Simulation summary

Sr2MnZrO6 in Fm-3m, no. 225, (211) face by the study of adsorption in HSE06+D4 (starting from r²SCAN's structures) => HSE06-D4 adsorption energy of OH 0.02 eV
Hf2AuN in P6_3/mmc, no. 194, O interstitial by DFT (r2SCAN) => single-atom oxygen binding energy in the host 3.19 eV, partial atomic volume of a single added O atom 11.3 Å3, M_tot(host cell + one O atom) − M_tot(host cell) 0.00 Bohr magnetons